{"formula": "a Si dangling bond (backed by three Si) with added NH2 near the interface of SiO2 on Si0.75Ge0.25(001) strained to Si", "case": "0.8 Å into the Si0.75Ge0.25 from interface 2", "xc": "HISS", "remark": "one site in one model; shallow levels aren't counted; a lower structure may be missing; its depth differs with its charge", "thermodynamically stable charge state for all Fermi levels in the Si0.75Ge0.25 gap [e]": 0.00}
{"formula": "O-vacancy center near the dielectric/semiconductor interface of HfO2/SiO2/s-Si0.75Ge0.25(001) (strained to Si)", "case": "at a depth of 1.3 Å in a-SiO2 from interface 1, its boundary with the upper Si0.75Ge0.25(001) surface", "xc": "HISS", "remark": "one site in one model; shallow levels aren't counted", "thermodynamically stable charge state for all Fermi levels in the Si0.75Ge0.25 gap [e]": 0.00}
{"formula": "C on Si's site near the interface of pseudomorphic Si0.75Ge0.25 on Si(001)", "case": "located in Si, interface 1 at a distance of 3.4 Å", "xc": "HSE06 hybrid DFT", "remark": "one site in one model; shallow levels aren't counted", "thermodynamically stable charge state for all Fermi levels in the Si0.75Ge0.25 gap [e]": 0.00}